Calculated properties

MgPd$_{4}$Bi (space group #12) | DFT-r2SCAN | absorption of a small sphere in water (400 to 700 nm) 21 μm²/μm³ | absorption of a small sphere in water (700 to 1350 nm) 4.9 μm²/μm³
CoZn13 (space group C2/m) | DFT-r2SCAN | absorption of a small sphere in water (400 to 700 nm) 7.1 μm²/μm³ | absorption of a small sphere in water (700 to 1350 nm) 3.0 μm²/μm³
CrRhAl2 (space group Fm-3m) | DFT-r2SCAN | absorption of a small sphere in water (400 to 700 nm) 15 μm²/μm³ | absorption of a small sphere in water (700 to 1350 nm) 7.7 μm²/μm³
TiTa$_{2}$Sn (space group #123) | DFT-r2SCAN | absorption of a small sphere in water (400 to 700 nm) 12 μm²/μm³ | absorption of a small sphere in water (700 to 1350 nm) 3.9 μm²/μm³